DFT results

C3Si7 (Imm2) by r2SCAN meta-GGA → energy of formation 0.46 eV per atom